DFT results

At the PBEsol on rescaled r2SCAN geometries level, an unsupported (110) film with a thickness of 1.87 nm, made of Ta in Im-3m (8 atomic layers, 300 K, current along [001]) (remark: not checked against measurements) shows a ballistic electrical conductance per unit width with a rigid -0.2 eV shift of the Fermi level of 42.8 G₀/nm, a ballistic electrical conductance per unit width with a rigid -0.1 eV shift of the Fermi level of 41.7 G₀/nm, a ballistic electrical conductance per unit width with a rigid +0.1 eV shift of the Fermi level of 38.8 G₀/nm and a ballistic electrical conductance per unit width with a rigid +0.2 eV shift of the Fermi level of 36.3 G₀/nm.
At the ωB97M-V//ωB97X-D3(BJ) level, the gas-phase dissociative electron attachment e⁻ + Ir(EtCp)(CO) → Ir(CO) + EtCp⁻ (remark: not checked against measurements; a ground state's spin is unsure) shows a thermodynamic threshold energy at 0 K of 1.54 eV.